With MACE-MPA-0 (machine-learned potential), we obtain for Ca6SiCO2 [No. 225] a bulk modulus of 62 GPa.